r²SCAN+rVV10 predicts that ScPtGa (Pnma) has a magnetic moment per atom of 0.0 μB/atom.
r²SCAN+rVV10 predicts that HfIr2 (I41/amd) has a magnetic moment per atom of 0.0 μB/atom.